First-principles data

amorphous In-Zn-O with In:Zn = 1:2, O atom (neighbours Zn at 1.95 Å (which has 4 O), Zn at 1.98 Å (4 O), In at 2.09 Å (5 O), In at 2.21 Å (5 O)), no defects, quench #3 by HSE06 ΔSCF on r²SCAN geometries (remark: not checked against measurements; a learned potential made the glass) → core-level O 1s binding-energy shift (relative to its element's mean in the defect-free film) 0.09 eV
amorphous In-Ga-Zn oxide (In:Ga:Zn = 1:3:2), O atom (bonded to 1 In and 2 Ga at 1.82 to 2.15 Å), defect-free, quenched sample 6 by DFT-r2SCAN (remark: such values missed their lab check; a learned potential made the glass) → quadrupole coupling C_Q of ¹⁷O 4.22 MHz, field-gradient asymmetry η 0.63
gaseous InFBr, name: bromofluoroindium by binary-encounter-Bethe (BEB) theory on G0W0 levels//ωB97X-D3(BJ) (remark: not checked against measurements) → total electron-impact ionization cross section at 10 eV 0.0512 Å², total electron-impact ionization cross section at 12 eV 0.478 Å², total electron-impact ionization cross section at 15 eV 1.77 Å², total electron-impact ionization cross section at 20 eV 3.88 Å², total electron-impact ionization cross section at 30 eV 6.51 Å², total electron-impact ionization cross section at 50 eV 8.83 Å²
C diffusion along the Cu(111)/O-terminated α-quartz SiO2(0001) coincidence interface, coincidence-site match of 4:1 surface cells, θ = 0°, SiO2 strain 2.8%, 2.8% by DFT-PBEsol (remark: the same calculation in r2SCAN missed its lab check; an idealized interface) → energy of the substitutional C above the most stable state of C there 0.00 eV, energy of the interstitial C above the most stable state of C there 0.61 eV
substrate-free brookite-type TiO2 film ((010) orientation, 6 cation layers), indexed in a 9.2 × 5.4 × 5.1 Å basis, double-sided H2O adsorption, 5 per side per 47 Å² cell by r²SCAN+rVV10 (remark: not checked against measurements) → mean cation Bader charge in cation layer 1 (counted from the surface, mean of both faces) 2.35 e, mean cation Bader charge in cation layer 2 (counted from the surface, mean of both faces) 2.35 e, mean cation Bader charge in cation layer 3 (counted from the surface, mean of both faces) 2.35 e
bixbyite indium oxide (space group No. 206), Be substitutional on In (Be_In), charge 0, spin 1/2, on the In site with 6 O at a mean 2.19 Å, about C1 symmetry, nucleus: In with 6 O at 2.18 to 2.20 Å, 3.7 Å from the atom with the most spin by PBEsol on HSE06 geometries (remark: a lower, rearranged state exists) → quadrupole coupling eQVzz/h of ¹¹⁵In 147 MHz, net spin on the atom (in its Voronoi cell) -0.001 electrons
antipolar orthorhombic (Pbca) HfO2 doped with 6.25 cat.% In, charge-compensated by oxygen vacancies on 1.56% of the O sites, epitaxially strained to the (111) plane of the polar phase at 0% biaxial strain, in its own lowest-energy orientation, single Hf30In2O63 SQS by r²SCAN+rVV10 (remark: not checked against measurements) → energy relative to the polar Pca21 film -15.8 meV per formula unit
hydrogen-terminated silicon (100)-(2×1) with singly capped dimer atoms and 0.8 × 10¹⁴ cm⁻² of iodine in place of hydrogen, recoil ejection of SiI from the surface, recoil: 33.0 eV to whole SiI, direction: outward normal, Si-Si bonds to surface: 3, depth of group's Si below highest atom: 2.29 Å, cell: 1.18 nm², temperature: 0 K, one trajectory by r²SCAN molecular dynamics → rise of the SiI (at 60.8 fs) 3.56 Å, rise of the SiI (at 70.02 fs) 4.06 Å, rise of the SiI (at 79.38 fs) 4.56 Å
the reaction SiH3N(CH3)2* → SiH2N(CH3)2* + H* on Ni-terminated δ-Ni2Si(100) (axes b < a < c) precovered with 2.9 CH2CHCH2 per nm², 1.05 nm² cell by rev-vdW-DF2 (remark: this method missed its lab check on clean surfaces' barriers; the layer rearranges into a higher form than its reference, and a lower one may exist; it may split as it lands; the top lies below the separated reactants or products) → activation barrier from the adsorbed reactant -0.07 eV
O vacancy with 2 added F atoms near the monoclinic HfO2(001)/amorphous SiO2 interface, 0.6 Å into the a-SiO2 from interface 1 by DFT-HSE06 (remark: one site in one model; not checked against measurements) → binding energy (positive if bound) relative to 2 free F atoms (Fermi level at mid-gap of monoclinic HfO2) 8.32 eV, binding energy (positive if bound) relative to 2 free F atoms (Fermi level at the CBM of monoclinic HfO2) 11.50 eV
cubic Y2O3 (space group Ia-3), Zr on Y's site next to Zr on Y's site, in its lowest form at each charge by DD-r²SCAN (remark: the pair may not be bound; not checked against measurements) → transition level above valence band (+2/0) 5.63 eV, pressure coefficient of the transition level's height above the valence band (+2/0) 14 meV/GPa, pressure coefficient of the transition level's depth below the conduction band (+2/0) 16 meV/GPa
adsorbed PF3 on RhAl(110) (mixed Al/Rh termination, Al(CH3) precoverage 5.9 nm⁻²), supercell area of 1.01 nm² by rev-vdW-DF2 (remark: the layer rearranges into a higher form than its reference, and a lower one may exist) → shortest bond from adsorbate P to surface Rh 2.15 Å, longest F-P bond length within the adsorbate 1.61 Å
gas-phase dissociative ionization e⁻ + Zr(NH2)3(NMe2) → Zr(NH2)3 + NMe2⁺ (rearranged) + 2 e⁻ by B2GP-PLYP-D3(BJ)//ωB97X-D3(BJ) (remark: not checked against measurements) → thermochemical threshold energy at 0 K 9.56 eV
added Co atom in a-SrTiO3, in charge state +3, E_F = (E_VBM + E_CBM)/2, averaged over the most favourable site per cell by HSE06 on r²SCAN geometries (remark: not checked against measurements; a learned potential made the glass) → solution energy (against a free Co atom) -3.20 eV
gaseous RhOI2, name: diiodooxorhodium by r²SCAN-D4//ωB97X-D3(BJ) (remark: not checked against measurements; this method's vertical and adiabatic electronic energies are in an impossible order, so at least one is poor) → vertical ionization energy 8.82 eV, adiabatic ionization energy (the cation is rearranged) 9.81 eV
amorphous Ga-Zn-O with Ga:Zn = 1:5, Zn atom (bonded to 5 O; 3.41 Å from the defect) at an O vacancy holding two H (charge +2; as one H on metal and a hydroxyl; the missing O was bonded to 1 Ga and 3 Zn; nearest metals Ga at 1.7 Å, Zn at 2.1 Å, Zn at 2.1 Å, Zn at 2.3 Å and Zn at 3.4 Å) by HSE06 on r²SCAN geometries (remark: such values missed their lab check; a learned potential made the glass) → quadrupole coupling C_Q of ⁶⁷Zn -12.3 MHz